Computed values

LDA gives AlIn3N4 [#215] (remark: doubtful) a hole mass (harmonic mean over directions) of 0.941 m_e. r2SCAN gives BrCl3Ni2 [#12] (+3% biaxial strain in the (001) plane) a hole mass (harmonic mean over directions) of 1.105 m_e and a largest spin moment on one atom of 1.582 μB. PBE predicts that O6TeTl6 [#148] has a hole mass (harmonic mean over directions) of 0.989 m_e. WC predicts that MoO6W [#4] has a hole mass (harmonic mean over directions) of 1.652 m_e. PBEsol gives AlGaO3 [#4] (remark: doubtful) a hole mass (harmonic mean over directions) of 3.917 m_e. PBE predicts that Ga4P3F3 [C2] has a hole mass (harmonic mean over directions) of 0.348 m_e. rVV10 predicts that Mo3Se8W [#187] has a hole mass (harmonic mean over directions) of 1.037 m_e. optB88-vdW predicts that C2SiTi [#156] (+3% biaxial strain in the (0001) plane) (remark: doubtful) has a hole mass (harmonic mean over directions) of 1.692 m_e. PW91 predicts that Ba2FN [#164] has a hole mass (harmonic mean over directions) of 2.374 m_e. r2SCAN gives marcasite-type OsSb2 a hole mass (harmonic mean over directions) of 0.434 m_e. PBE gives AsNbO4 [Cmcm] a hole mass (harmonic mean over directions) of 0.465 m_e. WC gives GeN4Si2 [#11] a hole mass (harmonic mean over directions) of 1.082 m_e. r2SCAN gives N2NaNb [#166] (+1% biaxial strain in the (0001) plane) (remark: doubtful) a hole mass (harmonic mean over directions) of 0.336 m_e. PBE predicts that defect chalcopyrite HgIn2Se4 (-0.75% biaxial strain in the (001) plane) has a hole mass (harmonic mean over directions) of 0.204 m_e, an energy relative to the unstrained cell of 0.361 meV/atom and a mean in-plane stress, positive in tension of -0.242 GPa. PBEsol gives GaInO6Sc2 [#8] (remark: doubtful) a hole mass (harmonic mean over directions) of 1.393 m_e. GFN1-xTB (tight binding) gives C4HfSi3 [#156] (remark: doubtful) a hole mass (harmonic mean over directions) of 2.363 m_e. PBEsol gives InN3ScY [#107] a hole mass (harmonic mean over directions) of 0.377 m_e. PBE gives BiBrCa2 [#187] a hole mass (harmonic mean over directions) of 0.199 m_e. PBEsol predicts that HfO3Pb [#87] has a hole mass (harmonic mean over directions) of 1.110 m_e. rev-vdW-DF2 predicts that MoO4W [#8] (at 3 GPa) has a hole mass (harmonic mean over directions) of 0.429 m_e. LDA gives Cl4Hf [#13] (-1% uniaxial strain along [001]) (remark: doubtful: the differences between the cells may be largely numerical noise or rounding) a hole mass (harmonic mean over directions) of 1.536 m_e. SCAN gives La3NbO14TaY3 [#1] a hole mass (harmonic mean over directions) of 1.929 m_e. PBEsol gives Ba3Hf2O9Ti [#164] (remark: doubtful) a hole mass (harmonic mean over directions) of 1.156 m_e. PW91 predicts that In5N8Y3 [#35] (on the lattice of Y3Sc5N8) (remark: doubtful) has a hole mass (harmonic mean over directions) of 0.632 m_e.